Formula	Space group	Method	Result
EuCo3O6	C2/m	r²SCAN+U	average volume of europium atoms by Bader partitioning 16.5 Å³; average volume of cobalt atoms by Bader partitioning 7.1 Å³; average volume of oxygen atoms by Bader partitioning 12.2 Å³
YTiCo	P4/nmm	r2SCAN	average volume of yttrium atoms by Bader partitioning 18.0 Å³; average volume of titanium atoms by Bader partitioning 12.1 Å³; average volume of cobalt atoms by Bader partitioning 26.5 Å³
HoNiC2	Amm2	r2SCAN	average volume of holmium atoms by Bader partitioning 14.1 Å³; average volume of nickel atoms by Bader partitioning 12.2 Å³; average volume of carbon atoms by Bader partitioning 10.6 Å³
Ca2IrPd3Sn4	P-4m2	r2SCAN	average volume of calcium atoms by Bader partitioning 14.8 Å³; average volume of iridium atoms by Bader partitioning 25.9 Å³; average volume of palladium atoms by Bader partitioning 23.8 Å³; average volume of tin atoms by Bader partitioning 22.9 Å³